DFT results

amorphous Si3N4 with 4.3 NH2 and 4.3 NH per nm², tricarbonyl(1,3-cyclohexadiene)ruthenium adsorbed on a full inhibitor layer of butanal (bound by butanal → C4H8O*; 0.9 per nm²), 1.16 nm² cell
functional: optB88-vdW//r2SCAN+rVV10
remark: not checked against measurements; one patch of a glass that a learned potential made; the slab has a lower form
molecular adsorption energy (negative if bound): -0.99 eV

(0001) surface of ruthenium with every fcc hollow occupied by one hydrogen atom, C atom (in C4H9O; bonded to 2 H, O and C) of reacted butanal (turned into C4H9O (with H from the slab, on Ru)), adsorbate coverage of 0.99 per nm²
functional: r2SCAN on r2SCAN+rVV10 geometries
remark: other products may be lower
Bader charge of C (ground state): 0.47 e
Bader charge of C (with the core hole, counting its charge): -0.61 e
adsorbate's gain of Bader electrons with the core hole (which overstates the charge transfer): 0.44

cubic indium phosphide in No. 216, P-site vacancy, charge +2, spin 1/2, about C3v symmetry, nucleus: P with 4 In at 2.55 to 2.56 Å, 6.27 Å from the atom with the most spin, mean of 6 alike
functional: HSE06 hybrid DFT
remark: this charge is never the stable one; the isotropic part lacks core polarization
isotropic ³¹P hyperfine coupling a: 11.7 MHz
axial ³¹P hyperfine coupling b (A∥ = a + 2b): 1.02 MHz

Sb + Re system (two neutral atoms in free space), lowest state found, V(r)/(Z_1Z_2e²/4πε_0r)
functional: scalar-relativistic r2SCAN
remark: not checked against measurements
screening function (0.9 Å apart): 0.00764
screening function (1 Å apart): 0.00540

a-InGaZnO4 (low density, 5.53 g/cc), O atom (neighbours Zn at 2.05 Å (which has 4 O), In at 2.12 Å (5 O), In at 2.18 Å (3 O), In at 2.22 Å (6 O); 2.9 Å from the defect) at an O vacancy holding one H (charge 0; as H on metal; the missing O was bonded to 3 In and 1 Ga; nearest metals Ga at 1.9 Å, In at 2.3 Å, In at 2.5 Å, In at 2.8 Å and In at 2.9 Å)
functional: LAK on r2SCAN geometries
remark: a learned potential made the glass; this form is never the stable one in HSE06
net s spin on the atom (in its PAW sphere): 0.006 electrons
net p spin on the atom (in its PAW sphere): 0.063 electrons

β-gallium oxide, Li at the Ga position complexed with interstitial Li, energetically preferred configuration in each charge state
functional: DD-r2SCAN
remark: not checked against measurements
relaxation volume (charge -1, Fermi level at the valence band top): 6.8 Å³
relaxation volume (charge -1, Fermi level at the conduction band bottom): -0.4 Å³
slope of the formation energy with tensile biaxial strain in the (001) plane (charge -1, Fermi level at the valence band top): -187 meV/%
slope of the formation energy with tensile strain under uniaxial stress along [100] (charge -1, Fermi level at the valence band top): -104 meV/%

alpha-quartz silica, C at the O position complexed with Sn at the Si position, charge +1, spin 1/2, about C1 symmetry, nucleus: C with 2 O at 1.36 to 1.42 Å and 1 Si at 1.97 Å, part of the defect and with the most spin
functional: r2SCAN on HSE06 geometries
remark: this charge is never the stable one; in a test radical the isotropic part was over 25% off the all-electron value
isotropic ¹³C hyperfine coupling a: 252 MHz
axial ¹³C hyperfine coupling b (A∥ = a + 2b): 80.6 MHz

reaction Ir(Me-amd)(CO)2(g) → Ir(s) + 11/4 C(s) + CO2(g) + N2(g) + 9/4 CH4(g), Me-amd: N,N'-dimethylacetamidinate
functional: rev-vdW-DF2
remark: this method missed its lab check, putting depositions too far uphill
electronic reaction energy: -2.71 eV
reaction free energy with each gas at 1 bar (200 °C): -4.66 eV
reaction free energy with each gas at 1 bar (300 °C): -5.02 eV
reaction free energy with each gas at 1 bar (400 °C): -5.37 eV

La,Si-codoped t-ZrO2 (P42/nmc) with 12.5% La and 6.25% Si on the cation sublattice and 3.12% of O sites vacant for charge compensation, fully relaxed, single Zr26La4Si2O62 SQS
functional: r2SCAN+rVV10
remark: not checked against measurements; the tetragonal cell is distorted, and is tetragonal only on average
mean optical permittivity: 4.82

electron-impact dissociative attachment of TaI5 gas forming TaI4 and I⁻
functional: PBE0-D3(BJ)//ωB97X-D3(BJ)
remark: not checked against measurements
thermochemical threshold energy at 0 K: -0.95 eV

amorphous multicomponent oxide with In, Ga and Zn cations in a mole ratio of 3:1:2, Zn atom (neighbours O at 1.88, 1.98 and 2.04 Å; nearest metal In at 2.95 Å; 2.06 Å from the defect) at an O vacancy (charge +1; the missing O was bonded to 1 In, 1 Ga and 2 Zn; nearest metals Ga at 2.0 Å, Zn at 2.1 Å, Zn at 2.3 Å, In at 2.6 Å and Ga at 3.3 Å)
functional: LAK on r2SCAN geometries
remark: a learned potential made the glass; this form is never the stable one in HSE06
net s spin on the atom (in its PAW sphere): 0.039 electrons
net p spin on the atom (in its PAW sphere): 0.042 electrons
net d spin on the atom (in its PAW sphere): 0.003 electrons

He + Ca system (two neutral atoms in free space), most stable electronic state found
functional: scalar-relativistic r2SCAN
highest occupied orbital energy (0.6 Å apart): -3.97 eV
highest occupied orbital energy (0.7 Å apart): -4.01 eV
highest occupied orbital energy (0.8 Å apart): -3.93 eV
highest occupied orbital energy (0.9 Å apart): -3.80 eV
highest occupied orbital energy (1 Å apart): -3.68 eV
highest occupied orbital energy (1.1 Å apart): -3.59 eV

amorphous Al2O3 surface bearing 7.2 OH groups per nm², Mo(CO)6 adsorbed on a full inhibitor layer of HCOOH (bound by HCOOH + OH* → CHO2* + H2O; 4.5 per nm²), less one molecule per cell,, supercell area of 1.11 nm²
functional: transition-state theory on ωB97M-V//r2SCAN+rVV10
remark: not checked against measurements; one patch of a glass that a learned potential made; the slab has a lower form; with estimated vibrations
Arrhenius activation energy of molecular desorption (250 °C): 0.63 eV
log10 of the rate constant of molecular desorption in s⁻¹ (150 °C): 8.9
log10 of the rate constant of molecular desorption in s⁻¹ (250 °C): 10.3
log10 of the rate constant of molecular desorption in s⁻¹ (350 °C): 11.3

V_O at the 180° (100) domain wall in orthorhombic Pca2_1 HfO2, tetragonal order parameter of equal sign on both sides, polar layers in registry, charge q = 0, defect at (0.25, 0.75, 0.25) referred to the nonpolar parent cell, O site (CN 3), 51 Å² of wall per defect
functional: r2SCAN+rVV10
remark: not checked against measurements; the fixed cell favours places midway through a step
binding energy to the wall (positive if they attract): 0.116 eV

magnesium aluminate spinel, As at the Al position
functional: G₀W₀@r2SCAN + r2SCAN relaxation energies
remark: an unsure finite-size correction; a charge may not be stable; the host's gap may be too narrow; not converged with the cell's size; not checked against measurements
transition level above valence band (-2/-3): 7.61 eV
transition level above valence band (-3/-4): 7.70 eV

Cl in place of one Rh atom 4.0 Å below the Rh(110) surface
functional: BEEF-vdW on rescaled rev-vdW-DF2 geometries
remark: the same calculation in rev-vdW-DF2 missed its lab check on pure metals
substitution energy (Cl taken from gaseous HCl minus ½ H2, Rh returned to solid Rh): 3.39 eV
segregation energy (from the like site 5.2 Å deep, negative if this site is favored): -0.01 eV

aqueous [In(CH3N5)(OH)(H2O)4]²⁺, octahedral, singlet, ligand bound by 1 ring N, protonated at ring N; ligand, in any protonation state: 5-aminotetrazolate
functional: B3LYP-D4/C-PCM with no outer waters
O-H bond length of the most positive H: 0.974 Å
zero-point energy: 463.8 kJ/mol
coordination number of In: 6

EtCOOH adsorbed on bare NiAl(110), associative (non-dissociative) adsorption at 1.08 nm⁻²
functional: r2SCAN+rVV10
deformation energy of the surface: 0.09 eV
deformation energy of the adsorbate: 0.17 eV
interaction energy of the deformed adsorbate and surface: -1.27 eV
nonlocal dispersion term of the adsorption energy: -0.27 eV

decomposition of adsorbed SiCl2OC(CH3)(CHC(CH3)(O)) to adsorbed acetylacetonate and adsorbed SiCl2 on the silicon-terminated (111) surface of CoSi2, acac: acetylacetonate
functional: harmonic transition-state theory on r2SCAN+rVV10//rev-vdW-DF2
remark: the same calculation in rev-vdW-DF2 missed its lab check on barriers
log10 of the forward rate constant in s⁻¹ (200 °C): 6.0
log10 of the forward rate constant in s⁻¹ (300 °C): 7.5
log10 of the forward rate constant in s⁻¹ (400 °C): 8.6
log10 of the backward rate constant in s⁻¹ (300 °C, per site at unit coverages): 10.4

free-standing ZrO2 slab (parent phase: monoclinic P21/c, orientation: (111), cation layers: 5), 4 H2O(ads) per side per cell, cell area 49 Å²
functional: PBEsol on r2SCAN+rVV10 geometries
remark: not checked against measurements; sensitive to the arrangement of H
magnitude of the difference between its faces' vacuum levels: 0.00 eV

amorphous silicon nitride with 20 at.% incorporated H (SiN:H, simulated as Si44N62H26), one Xe atom, most stable site in a single supercell, center 3.12 Å from the nearest unperturbed host atom, shortest guest–host distance d(Xe–H) = 3.12 Å
functional: rev-vdW-DF2 on r2SCAN+rVV10 geometries
remark: not checked against measurements; the glass is a bond-switching model
solution energy (from the free gas, negative if bound): -0.48 eV

α-MoO3(010) (initially bare) at a coverage of 0.8 HF/nm², cell area 1.29 nm²
functional: r2SCAN+rVV10
remark: the slab may be too thin
mean Bader charge (added F bonded to 1 H): -0.75 e
mean F-H bond length (added F bonded to 1 H): 0.932 Å

cleavage of the ScF–F bond in gas-phase ScF2
functional: CCSD(T)//ωB97X-D3(BJ)
remark: not checked against measurements
bond dissociation energy at 0 K: 6.44 eV

CoCp(CO)2 adsorbed on bare RuAl(110), associative (non-dissociative) adsorption at 1.00 nm⁻²
functional: rev-vdW-DF2
remark: the same calculation in r2SCAN+rVV10 missed its lab check
adsorption energy (negative if bound): -3.45 eV

amorphous indium-zinc oxide (1:2 In:Zn), In atom (neighbours O at 2.00, 2.03, 2.08 and 2.19 Å; nearest metal Zn at 2.82 Å; 2.39 Å from the defect) at an O vacancy (charge +2; the missing O was bonded to 4 In; nearest metals In at 2.4 Å, In at 2.4 Å, In at 2.5 Å, In at 2.7 Å and Zn at 3.0 Å)
functional: LAK ΔSCF on r2SCAN geometries
remark: not checked against measurements; a learned potential made the glass; the structure isn't a minimum in HSE06; without the cell's charged background, about 0.2 eV higher per unit of positive charge
core-level In 3d binding-energy shift (relative to its element's mean in the defect-free film): 0.52 eV

near-interface V_N, Si3N4 on the polar faces of Al0.25Ga0.75N, Al0.25Ga0.75N(000-1)/a-Si3N4, N face, interface 2, 5.3 Å into a-Si3N4, site coordinated by 3 Si
functional: HSE06 hybrid DFT
remark: one site in one model; a metastable level; a lower state of another sort isn't counted; this method missed its lab check
vertical level above valence band of Al0.25Ga0.75N (charge 0 to -1): 3.80 eV
relaxation energy after the vertical transition (charge 0 to -1): 0.92 eV
vertical level above valence band of Al0.25Ga0.75N (charge -1 to 0): 2.07 eV
relaxation energy after the vertical transition (charge -1 to 0): 0.81 eV
mass-weighted displacement ΔQ between the charge states (0/-1): 1.8 amu^½ Å

Ir(c-CCHCHCHCH)* → Ir* + c-CCHCHCHCH* on Ir(211)
functional: r2SCAN+rVV10//rev-vdW-DF2
remark: this method puts whole depositions too far uphill
reaction energy (each species adsorbed separately): 0.16 eV

TaHCp2(NH) adsorbed on N-terminated ε-TaN(10-11)
functional: rev-vdW-DF2
net Bader charge on the adsorbate: -1.50 e
work function change on adsorption (one adsorbate per 1.96 nm²): -0.61 eV
highest harmonic wavenumber of the adsorbate: 3264 cm-1

ferroelectric o-phase (Pca21) Hf0.5Zr0.5O2 (001) layer between two grounded W (110) contacts, 8 cation planes thick, ordered alloy, bcc W strained to fit the film, abrupt single-domain model, polarization counted from cubic fluorite, with 1/2 O added and 1/2 H added for each outermost cation at its top interface, polarized toward the top interface
functional: PBEsol on r2SCAN+rVV10 geometries
remark: not checked against measurements; includes any change in the interface's reconstruction
energy change from the stoichiometric interface (relative to O2 and H2 at 0 K, uncorrected): -4.31 eV per OH added

the reaction SiBr* → Br* + Si* on W(110)
functional: rev-vdW-DF2
remark: the saddle is mainly another motion than the bond's breaking
Si-Br distance in the transition state (breaking bond): 2.32 Å
magnitude of the transition state's imaginary frequency (rigid slab): 45 cm-1
net Bader charge on the adsorbate in the transition state: -0.39 e
zero-point correction to the forward barrier: -0.01 eV

solid Co(C5H7O2)3, molecular crystal, space group P21/c, Z = 4 in the primitive cell
functional: rev-vdW-DF2
density: 1.515 g/cm³
lattice constant along the unique axis: 7.349 Å
lowest optical phonon wavenumber at Γ: 10 cm-1

Xe + Bi system (two neutral atoms in free space), lowest state identified, atoms colliding head-on, vs. initial relative kinetic energy
functional: scalar-relativistic Hartree-Fock
remark: not checked against measurements; lacks spin-orbit coupling, which matters here
distance of closest approach (at 1 eV): 3.124 Å
distance of closest approach (at 3 eV): 2.647 Å
distance of closest approach (at 10 eV): 2.102 Å
distance of closest approach (at 30 eV): 1.735 Å
distance of closest approach (at 100 eV): 1.367 Å